Q: What does B2GP-PLYP-D3(BJ)//ωB97X-D3(BJ) give for gaseous IrO(OH) (name: hydroxooxoiridium) (remark: not checked against measurements; spin-contaminated)?
A: The VIE is 9.95 eV.

Q: What does CCSD(T)//ωB97X-D3(BJ) give for gaseous WOCl4 (name: tetrachlorooxotungsten) (remark: not checked against measurements)?
A: The VIE is 11.04 eV, the adiabatic ionization potential is 10.40 eV, the vertical electron affinity is 3.46 eV, the adiabatic electron affinity (AEA) is 3.71 eV and the VDE (anion) is 3.87 eV.

Q: What does PBE0-D3(BJ)//ωB97X-D3(BJ) give for gaseous BH(OtBu) (name: (tert-butoxo)hydridoboron) (remark: not checked against measurements)?
A: The VIE is 7.55 eV, the adiabatic ionization potential is 5.90 eV, the adiabatic electron affinity (AEA) is -0.09 eV and the VDE (anion) is 0.23 eV.

Q: What does PBE0-D3(BJ)//ωB97X-D3(BJ) give for gaseous Si(NHMe) (name: (methylamido)silicon) (remark: not checked against measurements)?
A: The VIE is 6.82 eV and the adiabatic ionization potential is 6.76 eV.

Q: What does PBE0-D3(BJ)//ωB97X-D3(BJ) give for gaseous SnH2(NH3) (name: amminedihydridotin) (remark: not checked against measurements)?
A: The VIE is 7.67 eV, the adiabatic ionization potential is 7.23 eV, the AEA (anion consists of loosely bound fragments) is 0.63 eV and the vertical photodetachment energy of the anion (loosely associated fragments) is 1.44 eV.

Q: What does B2GP-PLYP-D3(BJ)//ωB97X-D3(BJ) give for gaseous YOF (name: fluorooxoyttrium) (remark: not checked against measurements)?
A: The VIE is 9.24 eV, the adiabatic ionization potential is 8.66 eV, the vertical electron affinity is 1.15 eV, the adiabatic electron affinity (AEA) is 1.24 eV and the VDE (anion) is 1.27 eV.

Q: What does r2SCAN-D4//ωB97X-D3(BJ) give for gaseous SnCl(NH2) (name: amidochlorotin) (remark: not checked against measurements)?
A: The VIE is 9.46 eV, the adiabatic ionization potential is 8.94 eV, the vertical electron affinity is 0.52 eV, the adiabatic electron affinity (AEA) is 0.91 eV and the VDE (anion) is 1.49 eV.

Q: What does B2GP-PLYP-D3(BJ)//ωB97X-D3(BJ) give for gaseous NbF4(NHMe) (name: tetrafluoro(methylamido)niobium) (remark: not checked against measurements)?
A: The VIE is 10.43 eV, the vertical electron affinity is 0.92 eV, the adiabatic electron affinity (AEA) is 1.54 eV and the VDE (anion) is 2.03 eV.

Task: estimate the r2SCAN-D4//ωB97X-D3(BJ) result for gaseous Mo(NtBu)Cl2 (name: (tert-butylimido)dichloromolybdenum) (remark: not checked against measurements).
Answer: VIE 7.90 eV, adiabatic ionization potential 7.63 eV and vertical electron affinity 1.27 eV

Q: What does CCSD(T)//ωB97X-D3(BJ) give for gaseous Se(NEtMe)(OH) (name: (ethylmethylamido)(hydroxo)selenium) (remark: not checked against measurements)?
A: The VIE is 8.59 eV, the adiabatic electron affinity (AEA) is 0.25 eV and the VDE (anion) is 1.77 eV.

Task: estimate the B2GP-PLYP-D3(BJ)//ωB97X-D3(BJ) result for gaseous GeH2(SiH3) (name: dihydrido(silyl)germanium) (remark: not checked against measurements).
Answer: VIE 8.13 eV, adiabatic ionization potential 7.42 eV, vertical electron affinity 1.14 eV, adiabatic electron affinity (AEA) 1.88 eV and VDE (anion) 2.58 eV

Task: estimate the B2GP-PLYP-D3(BJ)//ωB97X-D3(BJ) result for gaseous NbMe4 (name: tetramethylniobium) (remark: not checked against measurements).
Answer: VIE 6.37 eV, adiabatic ionization potential 6.09 eV, vertical electron affinity 0.30 eV, adiabatic electron affinity (AEA) 0.66 eV and VDE (anion) 0.93 eV